Calculated properties

Formula & Symmetry & Case & Functional & Remark & Result \\
\hline
zinc-blende InP & F-43m & Cd on In's site next to Si on In's site, charge 0, Cs symmetry, local vibrational mode: the highest of 8 found about its light atoms, mainly a stretch of P-Si & PBEsol at r²SCAN's lattice & further local modes may be missing & harmonic wavenumber (64-site cell, one k-point) 419 cm-1 \\
amorphous multicomponent oxide with In, Ga and Zn cations in a mole ratio of 10:1:1 & - & O atom (bonded to 4 In; 3.41 Å from the defect) (the lower in shift of 2 such) at an O vacancy (charge +2; the missing O was bonded to 2 In and 1 Zn; nearest metals Zn at 2.2 Å, In at 2.3 Å, In at 2.9 Å, Ga at 3.0 Å and In at 3.6 Å) & r2SCAN meta-GGA & not checked against measurements; a learned potential made the glass; without the cell's charged background, about 0.2 eV higher per unit of positive charge; with the core hole its sign may differ & initial-state O 1s binding-energy shift (relative to its element's mean in the defect-free film) 0.33 eV; initial-state O 1s binding-energy shift (relative to the same atom without the defect) 0.00 eV \\
hydroxylated wurtzite ZnO(0001), with 5.6 bridging OH per nm² & - & Cl atom (in Cl2HSi; bonded to Si; Cl-Si 2.04 Å) of reacted SiHCl3 (split into Cl2HSi (on O) and Cl (on Zn)), coverage 0.92 per nm² & r²SCAN ΔSCF on r²SCAN+rVV10 geometries & its lab check passed, but had no case like this; the slab has an unscreened polarization field; the slab's own field lowers the top's lines by roughly 0.2 eV against the substrate's; other products may be lower & core-level Cl 2p3/2 binding energy (from the vacuum level of the adsorbate-free surface, calibrated to one measured line) 203.43 eV \\
the reaction BOC(CH3)(CHC(CH3)(O))* → acac* + B* on Pt(111) & - & acac: acetylacetonate & harmonic transition-state theory on RPBE//rev-vdW-DF2 & - & log10 of the forward rate constant in s⁻¹ (200 °C) -2.0; log10 of the forward rate constant in s⁻¹ (300 °C) 0.7; log10 of the forward rate constant in s⁻¹ (400 °C) 2.6; log10 of the backward rate constant in s⁻¹ (300 °C, per site at unit coverages) 13.1 \\
reaction Ru(acac)3(g) + 7/3 BH3(g) → Ru(s) + 7/3 BH2OC(CH3)(CHC(CH3)(O))(g) + 4/3 C2H4(g) + 2/3 CO2(g) + 5/6 H2(g) & - & acac: acetylacetonate & optB88-vdW//rev-vdW-DF2 & this method missed its lab check, putting depositions too far uphill & electronic reaction energy -3.97 eV; reaction free energy with each gas at 1 bar (200 °C) -5.25 eV; reaction free energy with each gas at 1 bar (300 °C) -5.51 eV; reaction free energy with each gas at 1 bar (400 °C) -5.77 eV \\
monoclinic HfO2 & P21/c & W on Hf's site next to a vacancy of Hf, net spin 0 μB at charge 0 and 1 μB at charge -1 & r2SCAN meta-GGA & one charge is never the lowest (negative U); this method missed its lab check & transition level above valence band (0/-1) 0.59 eV; transition level below conduction band (0/-1) 4.00 eV \\
amorphous In-Ga oxide (In:Ga = 2:1) & - & In atom (bonded to 6 O at 2.13 to 2.32 Å), defect-free, quenched sample 7 & LAK on r²SCAN geometries & such values missed their lab check, which had only other elements; a learned potential made the glass & quadrupole coupling C_Q of ¹¹⁵In -185 MHz \\
the reaction SiHCl2* → SiHCl* + Cl* on Si/Ti-terminated Ti5Si3(0001) & - & - & harmonic transition-state theory on RPBE//rev-vdW-DF2 & the program warned about an electronic state; no saddle was found on the path & log10 of the forward rate constant in s⁻¹ (200 °C) 11.4; log10 of the forward rate constant in s⁻¹ (300 °C) 11.9; log10 of the forward rate constant in s⁻¹ (400 °C) 12.3; log10 of the backward rate constant in s⁻¹ (300 °C, per site at unit coverages) 2.4 \\
c-Si & - & substitutional Ga complexed with substitutional B, net spin 0 μB at charge 0 and 1 μB at charge -1 & HSE06 hybrid DFT & the spin is unsure; such values missed their lab check & effective phonon energy (charge 0, along the 0/-1 configuration coordinate) 13 meV; relaxation energy (charge -1, from the geometry of charge 0) 0.41 eV; Huang Rhys factor (charge -1, from the geometry of charge 0) 21; effective phonon energy (charge -1, along the 0/-1 configuration coordinate) 19 meV; emission width at 0 K (electron capture at charge 0) 0.16 eV \\
Ir & Fm-3m & randomly placed Cu atoms on Ir sites, 5.8 per 100 lattice sites & GGA-PBEsol & - & typical distance from Cu to the nearest Cu 3.42 Å; typical distance from Cu to the nearest Ir 2.69 Å; typical distance from Ir to the nearest Ir 2.69 Å \\
hydrogenated amorphous carbon (a-C:H, 36 at.% H, C₉₆H₅₄ cell) & - & reaction C=C + HBr → C(Br)-CH of one molecule with one C=C bond, at one 1.34 Å bond picked as typical, with the attacked C bonded to 1 H and 2 C, and the double bond's other C to 3 C at angles of 113° and 127° to the bond & r²SCAN on r²SCAN+rVV10 geometries & the same calculation in r2SCAN+rVV10 missed its lab check on reaction energies; the glass is a bond-switching model & reaction energy (from the free gas and the empty glass, negative if favourable) 0.91 eV \\
bond-breaking step that turns adsorbed CH₂C(CH)N into adsorbed CHC(CH)N plus hydrogen adatom on Co/Si-terminated CoSi₂(110) & - & - & r²SCAN+rVV10//rev-vdW-DF2 & the same calculation in rev-vdW-DF2 missed its lab check & activation barrier from the adsorbed reactant 0.67 eV \\
BN & P63mc & wurtzite structure, in shear on (0001) along [1-100], other stresses relaxed & RPBE & - & true shear stress (at 1.4% shear strain) 4.53 GPa; true shear stress (at 3.5% shear strain) 11.3 GPa; true shear stress (at 7% shear strain) 22.3 GPa; true shear stress (at 10.5% shear strain) 32.7 GPa; true shear stress (at 14% shear strain) 42.4 GPa; true shear stress (at 17.5% shear strain) 51.0 GPa \\
anatase TiO₂ & I4₁/amd, no. 141 & Ti-site Ca & r²SCAN with HSE06 band edges & the host's gap is unsure; the carriers probably lie mostly on the host's atoms & transition level above valence band (0/-2) 1.07 eV; transition level below conduction band (0/-2) 2.56 eV \\
Ge(110):H (1 H per top Ge) & - & etch step (*Ge)(*GeH)2GeCl + H2O(g) → (*Ge)(*GeH)GeCl(OH) + *GeH2 (H2O breaking the Ge-Ge chain bond), 1.36 nm² cell & transition-state theory on rev-vdW-DF2//r²SCAN+rVV10 & r2SCAN+rVV10 missed its lab check on barriers & log10 of the rate of crossing the barrier in s⁻¹ (from the gas at 1 Torr, per free site, 25 °C) -32.9; log10 of the rate of crossing the barrier in s⁻¹ (from the gas at 1 Torr, per free site, 250 °C) -17.8; log10 of the rate of crossing the barrier in s⁻¹ (from the gas at 1 Torr, per free site, 600 °C) -9.5; log10 of the rate constant of crossing the barrier in s⁻¹ (from the adsorbed state, 25 °C) -27.7; log10 of the rate constant of crossing the barrier in s⁻¹ (from the adsorbed state, 250 °C) -11.3 \\
V/GaN(10-10) (single adatom, bare surface) & - & - & r²SCAN+rVV10 & this method missed its lab check on metal adatoms; a lower site may have been missed; functionals disagree on its spin; one such structure, met by chance & adsorption energy from the free atom, once it has entered or rearranged the surface -4.889 eV \\
alpha-Al₂O₃ & - & native O interstitial complexed with Al-site La, charge 0, C1 symmetry, local vibrational mode: the 2nd highest of 2, mainly a stretch of Al-O & r2SCAN meta-GGA & its lab check passed, but had no case like this; may lie within the host's longitudinal optical band & harmonic wavenumber 907 cm-1; harmonic wavenumber (¹⁸O in place of ¹⁶O at the defect's O) 901 cm-1 \\
bare Cu₂O(111) surface & - & surface Cu atom (bonded to O, and to I of the adsorbate; 0.6 Å below the adsorbate-free surface's top heavy atom; one of 2 alike) beside reacted SiH2I2 (split into H2ISi (on Cu and O) and I (on Cu)), coverage 0.81 per nm² & PBEsol ΔSCF on r²SCAN+rVV10 geometries & its lab check passed, but had no case like this; another termination may be more stable; the surface is metastable, as it has a lower form; includes a rearrangement of the slab; its calibration, in a metal, may not carry over; other products may be lower; less sure for a transition metal in a compound & core-level Cu 2p3/2 binding energy (from the vacuum level of the adsorbate-free surface, calibrated to one measured line) 937.80 eV \\
activated complex for nitrogen diffusion into the (110) face of copper & - & 1.8 N atoms/nm², between its most stable site up to 2.15 Å deep and that 2.15 to 4.3 Å deep & rev-vdW-DF2 & a whole plane shifted sideways, so it may depend on the slab's size & vibrational frequency of N in the fixed host (lower of two modes across the path) 285 cm⁻¹; vibrational frequency of N in the fixed host (higher of two modes across the path) 666 cm⁻¹ \\
ligand redistribution SiH₂(OCH₃)₂(g) + AlH₃(g) → SiH₃OCH₃(g) + AlH₂(CH₃O)(g) & - & - & r²SCAN-D4//ωB97X-D3(BJ) & not checked against measurements; the saddle lies below the separated products & activation enthalpy at 298 K (from separated reactants, singlet path) -61.9 kJ/mol \\
the aqueous cleavage of the Si-N bond of SiF3-NHSiF3 (a cluster model of silicon nitride) by H3PO4 & - & 3 further explicit waters, etchant at 1 mol/L, associative path & LC-ωPBE-D3(BJ)/SMD//B3LYP-D4 & this method missed its lab check; ωB97M-V's Si-N barriers are far below those from measured etch rates & Gibbs energy barrier at 25 °C (largest rise from the reactants or any minimum reached first) 41.0 kJ/mol; log10 of the Eyring rate per bond in s⁻¹ (25 °C, 1 mol/L of etchant) 5.6 \\
the reaction Si3H8* → SiH3SiH2* + SiH3* on Si-terminated tetragonal MoSi2(112) precovered with 9.7 CO per nm² & - & 1.24 nm² cell & RPBE//rev-vdW-DF2 & the surface itself rearranges; the layer rearranges into a lower form than its reference; the layer has a lower arrangement that the search missed; counts from the reactant's rearranged layer; may include a further rebuilding of the surface; only an estimate, as no saddle converged; the reactant is unbound in this method, so this means little & activation barrier from the adsorbed reactant 2.71 eV \\
c-In₂O₃ & - & In-site Ti complexed with In-site Mg, charge +1, spin 1/2, on the In site with 6 O at a mean 2.18 Å and the In site with 6 O at a mean 2.19 Å, about C1 symmetry, nucleus: In with 6 O at 2.10 to 2.48 Å, 4.6 Å from the atom with the most spin & PBEsol on HSE06 geometries & a lower, rearranged state exists & quadrupole coupling eQVzz/h of ¹¹⁵In -128 MHz; net spin on the atom (in its Voronoi cell) 0.004 electrons \\
O vacancy near the interface of SiO₂ on Si₀.₇₅Ge₀.₂₅(110) strained to Si & - & 2.4 Å into the amorphous SiO2 from interface 1, at a site bonded to 2 Si, Fermi level at the VBM of Si0.75Ge0.25, against O2 molecules & HSE06 hybrid DFT & one site in one model; not converged with the cell's size; not checked against measurements & formation energy (charge +2) 7.92 eV \\